Simulation summary

formula, symmetry, method, D(E) averaged from about 0.4 eV below to about 0.4 eV above EF [states/eV per atom]
orthorhombic Sr₂Cu₃InO₇, Pmmm, DFT-PBEsol, 0.285